Ir1 Ta1 Ti2 (space group Ama2) by r²SCAN → a 5.051 Å, b 7.144 Å, unit cell dimension c 7.118 Å, ρ 12.13 g/cm3, mean nearest-neighbour distance 2.590 Å, shortest interatomic distance involving Ir 2.802 Å